Relaxed structures from a DFT study of the aqueous oxidation of the Si-H bond of SiH2(OH)-H by HO2⁻; 3 further explicit waters, multistep oxidation

They can include metastable forms and fragments. Learned potentials proposed many of the starting structures.

The reactants' complex (11 H, 6 O and 1 Si atoms, charge -1, singlet), relaxed in B3LYP-D4 in a continuum of water:
18
pbc="F F F"
O -0.005 0.744 0.792
Si -0.176 1.63 2.128
H -1.57 1.59 2.673
O -1.982 -0.228 -0.578
O -1.436 -0.35 -1.911
O 0.593 1.706 -1.64
O 0.201 -2.45 -1.575
O 1.455 -1.407 0.584
H -1.218 0.181 -0.039
H 0.72 1.173 3.236
H 0.141 3.076 1.905
H -0.871 -1.171 -1.841
H 0.472 1.455 -0.685
H -0.053 1.11 -2.064
H 0.698 -2.127 -0.775
H -0.254 -3.254 -1.284
H 2.358 -1.126 0.374
H 0.929 -0.55 0.701

The products' complex (11 H, 6 O and 1 Si atoms, charge -1, singlet), relaxed in B3LYP-D4 in a continuum of water:
18
pbc="F F F"
O -0.096 -1.525 0.774
Si 0.703 -0.815 1.967
H 0.521 1.278 1.097
O 1.174 0.748 1.622
O -0.679 2.026 0.021
O -2.282 -0.25 0.066
O 0.834 -1.302 -1.652
O 0.722 1.337 -2.269
H -1.482 -0.791 0.368
H -0.129 -0.771 3.213
H 1.987 -1.492 2.316
H -0.209 1.868 -0.832
H -2.931 -0.331 0.78
H -1.359 1.312 0.047
H 0.507 -1.408 -0.696
H 1.737 -1.652 -1.654
H 0.781 0.361 -2.086
H 0.2 1.409 -3.082

An intermediate (11 H, 6 O and 1 Si atoms, charge -1, singlet), relaxed in B3LYP-D4 in a continuum of water:
18
pbc="F F F"
O 0.272 2.353 -0.364
Si -0.953 1.094 -0.009
H -0.663 0.462 -1.331
O -2.799 -0.438 1.398
O -2.11 -0.392 0.119
O 2.587 1.021 -0.712
O -0.516 -2.555 0.049
O 2.076 -1.752 -0.724
H 0.367 3.017 0.335
H -2.096 2.036 0.169
H -0.313 0.655 1.274
H -0.856 -3.159 -0.627
H 1.763 1.564 -0.567
H 3.146 1.209 0.056
H 1.153 -1.952 -0.453
H -1.148 -1.784 0.048
H 2.168 -0.774 -0.693
H -2.078 -0.607 2.033
